Calculated properties

r²SCAN gives the recoil ejection of SiF(OH) from the surface of α-quartz SiO₂(0001) with a geminal-silanol density of 9.7 nm⁻², plus 0.7 HF/nm² (SiF(OH) recoiling as a unit along the outward normal, bound to the surface by 2 Si–O bonds, its Si initially 3.17 Å below the uppermost atom, 1.44 nm² supercell at 0 K) a mean length of its Si–O bonds with the surface prior to the kick of 1.60 Å, a d_Si–O (intragroup, before kick) of 1.62 Å, a d_Si–F (intragroup, before kick) of 1.59 Å, a d_O–H (intragroup, before kick) of 0.98 Å, a pre-recoil total Bader charge of the fragment of 1.62 e and a pre-recoil Bader charge QB of the Si that receives the kick of 3.24 e.